Formula; Symmetry; Theory; Result
InRh4Fe3; P4/mmm, #123; DFT-r2SCAN; "magnetisation 1.37 T; size of the spin polarisation at Fermi level 66 %; lead of parallel spins over the best other order 46 meV per magnetic atom"
PdZrB; Cmcm, #63; DFT-r2SCAN; volume 13.7 Å³/atom